Simulation summary

When the reaction AlMe3 → AlMe2* + Me* (AlMe3 = trimethylaluminium) at a full inhibitor layer of aniline (bound by aniline → C6H6N* + ½ H2; 2.7 per nm²) on bare W(110) (1.48 nm² cell, gas at 10 Pa) is calculated with transition-state theory on r2SCAN+rVV10 (remark: not checked against measurements; from a constrained structure, not a true saddle; the top is only an upper limit; the top may be a constrained point on the way into the layer; with estimated vibrations), the log10 of the prefactor of the reaction from the adsorbed state in s⁻¹ (250 °C) is 13.1.